Calculated properties

We ran DFT (PBEsol) on Fe6CuSn4 (R-3m) and found that its volume is 15 Å³ per atom.
We ran PET-MAD-S 1.6 (machine-learned potential) on strontium tungstate (I41/a) (at 6 GPa) and found that its volume is 14 Å³ per atom.
When B2NP (R3m) (+1.6% uniaxial strain along [0001]) is calculated with rev-vdW-DF2, the volume is 9 Å³ per atom.
We ran rev-vdW-DF2 on Pb3Cd3S2Se4 (P4mm) and found that its volume is 26 Å³ per atom.